Computed values

* ordered Mg₀.₅Zn₁.₅SnO₄ (R3̄m): r2SCAN+D3(BJ)-ATM arithmetic mean of the Voigt and Reuss shear moduli 57.99 GPa, Young's modulus (Voigt–Reuss–Hill average) 156.5 GPa, mixing energy relative to Zn₂SnO₄ and Mg₂SnO₄ in the Fd3̄m structure -0.607 meV per atom, Poisson's ratio (Voigt–Reuss–Hill average) 0.349, v_L (polycrystal) 6.403 km/s, S-wave velocity of the polycrystalline material 3.082 km/s
* ordered Cd₀.₂Zn₀.₈Se₀.₆Te₀.₄ (R3m): PET-OMAD-S+D3(BJ) (machine-learned potential) arithmetic mean of the Voigt and Reuss shear moduli 20.92 GPa, Young's modulus (Voigt–Reuss–Hill average) 55.95 GPa, elastic stiffness coefficient c11 87.69 GPa, elastic stiffness coefficient c12 41.41 GPa, elastic stiffness coefficient c13 37.78 GPa, elastic stiffness coefficient c33 108.4 GPa
* ordered Sn₀.₂Si₀.₄Ge₀.₄ (Cm): MACE-MPA-0 (machine-learned potential) arithmetic mean of the Voigt and Reuss shear moduli 30.08 GPa, Young's modulus (Voigt–Reuss–Hill average) 78.47 GPa, maximum zone-centre vibrational frequency of the computational cell 315.4 cm^-1, mixing energy relative to SnGe₄ and SnSi₄ in the C2/m structure 20.90 meV per atom, Poisson's ratio (Voigt–Reuss–Hill average) 0.304, calculated Vickers hardness (empirical relation) 4.542 GPa
* K₂AgInCl₆ (Fm3̄m): LDA arithmetic mean of the Voigt and Reuss shear moduli 7.89 GPa, Young's modulus (Voigt–Reuss–Hill average) 22.18 GPa, elastic stiffness coefficient c11 71.56 GPa, elastic stiffness coefficient c12 23.05 GPa, elastic stiffness coefficient c44 2.83 GPa, Poisson's ratio (Voigt–Reuss–Hill average) 0.406
* GaScAlBN₄ (Aem2): MACE-MPA-0 (machine-learned potential) arithmetic mean of the Voigt and Reuss shear moduli 83.99 GPa, Young's modulus (Voigt–Reuss–Hill average) 218.8 GPa, maximum zone-centre vibrational frequency of the computational cell 745.4 cm^-1, Poisson's ratio (Voigt–Reuss–Hill average) 0.302, v_L (polycrystal) 8.360 km/s, S-wave velocity of the polycrystalline material 4.450 km/s
* YGa₂AlN₄ (Cmm2): MACE-MPA-0+D3(BJ) (machine-learned potential) arithmetic mean of the Voigt and Reuss shear moduli 51.53 GPa, Young's modulus (Voigt–Reuss–Hill average) 138.6 GPa, maximum zone-centre vibrational frequency of the computational cell 687.3 cm^-1, Poisson's ratio (Voigt–Reuss–Hill average) 0.345, v_L (polycrystal) 6.499 km/s, S-wave velocity of the polycrystalline material 3.162 km/s
* FeTeO₄F (C2/c): PBEsol (remark: not the ground state) arithmetic mean of the Voigt and Reuss shear moduli 26.89 GPa, Young's modulus (Voigt–Reuss–Hill average) 66.44 GPa, maximum atom-resolved spin moment 3.793 μ_B, Poisson's ratio (Voigt–Reuss–Hill average) 0.235, v_L (polycrystal) 4.176 km/s, S-wave velocity of the polycrystalline material 2.457 km/s
* ordered Hg₀.₅Zn₀.₅Se₀.₅Te₀.₂₅S₀.₂₅ (R3m): r2SCAN+D3(BJ) arithmetic mean of the Voigt and Reuss shear moduli 18.75 GPa, Young's modulus (Voigt–Reuss–Hill average) 50.63 GPa, elastic stiffness coefficient c11 82.51 GPa, elastic stiffness coefficient c12 41.52 GPa, elastic stiffness coefficient c13 39.40 GPa, elastic stiffness coefficient c33 102.1 GPa
* ordered Hf₀.₂₅Zr₀.₂₅Ti₀.₅W₂ (P3m1): PET-MAD-S 1.6 (machine-learned potential) arithmetic mean of the Voigt and Reuss shear moduli 93.57 GPa, Young's modulus (Voigt–Reuss–Hill average) 242.0 GPa, elastic stiffness coefficient c11 333.2 GPa, elastic stiffness coefficient c12 123.0 GPa, elastic stiffness coefficient c13 130.1 GPa, elastic stiffness coefficient c33 320.6 GPa
* ordered GaAs₀.₅Sb₀.₅ (Pmc2₁): PBE arithmetic mean of the Voigt and Reuss shear moduli 32.47 GPa, Young's modulus (Voigt–Reuss–Hill average) 80.46 GPa, Poisson's ratio (Voigt–Reuss–Hill average) 0.239, calculated Vickers hardness (empirical relation) 4.903 GPa, v_L (polycrystal) 4.261 km/s, S-wave velocity of the polycrystalline material 2.495 km/s
* corundum-type diindium trioxide: LDA arithmetic mean of the Voigt and Reuss shear moduli 64.45 GPa, Young's modulus (Voigt–Reuss–Hill average) 172.2 GPa, elastic stiffness coefficient c11 297.6 GPa, elastic stiffness coefficient c12 163.2 GPa, elastic stiffness coefficient c13 121.1 GPa, elastic stiffness coefficient c33 209.9 GPa [lab value: In2O3 (phase not stated): Young's modulus = 160.03 GPa (film, 298 K, crystallised by plasma bombardment at -800 V bias, on glass, 30 nm indentation depth, nanoindentation)]
* MoSeTe (P6₃mc): MACE-MPA-0+D3(BJ) (machine-learned potential) arithmetic mean of the Voigt and Reuss shear moduli 26.68 GPa, Young's modulus (Voigt–Reuss–Hill average) 67.80 GPa, elastic stiffness coefficient c11 129.9 GPa, elastic stiffness coefficient c12 32.76 GPa, elastic stiffness coefficient c13 21.12 GPa, elastic stiffness coefficient c33 63.20 GPa
* Ba₂SrCdGe₄Si (Cm): PET-MAD-S 1.6 (machine-learned potential) arithmetic mean of the Voigt and Reuss shear moduli 24.78 GPa, Young's modulus (Voigt–Reuss–Hill average) 62.45 GPa, maximum zone-centre vibrational frequency of the computational cell 276.1 cm^-1, mixing energy relative to Sr₃CdGe₄Si and Ba₃CdGe₄Si in the Cm structure 4.480 meV per atom
* In2PSb (P3m1): PET-OMat-S (machine-learned potential) arithmetic mean of the Voigt and Reuss shear moduli 18.65 GPa, Young's modulus (Voigt–Reuss–Hill average) 49.05 GPa, elastic stiffness coefficient c11 73.42 GPa, elastic stiffness coefficient c12 34.49 GPa, elastic stiffness coefficient c13 22.39 GPa, elastic stiffness coefficient c33 92.19 GPa
* HfWN₂O₂ (Pc): PBEsol arithmetic mean of the Voigt and Reuss shear moduli 118.0 GPa, Young's modulus (Voigt–Reuss–Hill average) 303.9 GPa, Poisson's ratio (Voigt–Reuss–Hill average) 0.288, v_L (polycrystal) 6.025 km/s, S-wave velocity of the polycrystalline material 3.289 km/s
* ordered CdSe₀.₅S₀.₅ (Cm): Stillinger-Weber (force field) arithmetic mean of the Voigt and Reuss shear moduli 36.07 GPa, Young's modulus (Voigt–Reuss–Hill average) 89.42 GPa, mixing energy relative to CdSe and CdS in the P63mc structure 3.169 meV per atom, Poisson's ratio (Voigt–Reuss–Hill average) 0.239, v_L (polycrystal) 4.450 km/s, S-wave velocity of the polycrystalline material 2.605 km/s
* TaWCN (Cm): PET-MAD-S 1.6 (machine-learned potential) arithmetic mean of the Voigt and Reuss shear moduli 189.5 GPa, Young's modulus (Voigt–Reuss–Hill average) 465.1 GPa, maximum zone-centre vibrational frequency of the computational cell 620.4 cm^-1, mixing energy relative to TaWN₂ and TaWC₂ in the Pmm2 structure -113.1 meV per atom, Poisson's ratio (Voigt–Reuss–Hill average) 0.227, v_L (polycrystal) 5.952 km/s
* ordered GaAs₀.₂₅P₀.₇₅ (P4̄3m): GFN1-xTB (tight binding) arithmetic mean of the Voigt and Reuss shear moduli 34.61 GPa, Young's modulus (Voigt–Reuss–Hill average) 88.44 GPa, mixing energy relative to GaAs and GaP in the F4̄3m structure -15.86 meV per atom, Poisson's ratio (Voigt–Reuss–Hill average) 0.278, calculated Vickers hardness (empirical relation) 5.226 GPa, v_L (polycrystal) 5.260 km/s
* MgZnSnO₄ (Pmc2₁): MACE-MPA-0+D3(BJ) (machine-learned potential) arithmetic mean of the Voigt and Reuss shear moduli 46.43 GPa, Young's modulus (Voigt–Reuss–Hill average) 119.6 GPa, maximum zone-centre vibrational frequency of the computational cell 697.0 cm^-1, Poisson's ratio (Voigt–Reuss–Hill average) 0.288, v_L (polycrystal) 5.329 km/s, S-wave velocity of the polycrystalline material 2.908 km/s
* ordered AlAs₀.₅Sb₀.₅ (Cm): PET-OMat-S (machine-learned potential) arithmetic mean of the Voigt and Reuss shear moduli 26.91 GPa, Young's modulus (Voigt–Reuss–Hill average) 71.17 GPa
* scandium orthoaluminate (ScAlO₃) (R3c): SevenNet-0 (machine-learned potential) arithmetic mean of the Voigt and Reuss shear moduli 94.51 GPa, Young's modulus (Voigt–Reuss–Hill average) 242.1 GPa, elastic stiffness coefficient c11 352.6 GPa, elastic stiffness coefficient c12 160.8 GPa, elastic stiffness coefficient c13 106.5 GPa, elastic stiffness coefficient c33 247.5 GPa [lab value: ScAlO3 (perovskite, Pnma): shear modulus = 140 GPa (isotropic aggregate)]
* Nb₂W₃ (C2/m): SevenNet-0 (machine-learned potential) arithmetic mean of the Voigt and Reuss shear moduli 32.02 GPa, Young's modulus (Voigt–Reuss–Hill average) 91.92 GPa
* ordered K₂NaAlAs₀.₅P₁.₅ (Cm): PET-OMat-S (machine-learned potential) arithmetic mean of the Voigt and Reuss shear moduli 15.72 GPa, Young's modulus (Voigt–Reuss–Hill average) 38.30 GPa, maximum zone-centre vibrational frequency of the computational cell 364.3 cm^-1, mixing energy relative to K₂NaAlAs₂ and K₂NaAlP₂ in the Ibam structure 0.956 meV per atom, Poisson's ratio (Voigt–Reuss–Hill average) 0.218, v_L (polycrystal) 4.423 km/s
* CuAlNCl (P3m1): PBE arithmetic mean of the Voigt and Reuss shear moduli 39.75 GPa, Young's modulus (Voigt–Reuss–Hill average) 106.2 GPa, elastic stiffness coefficient c11 204.2 GPa, elastic stiffness coefficient c12 80.32 GPa, elastic stiffness coefficient c13 51.15 GPa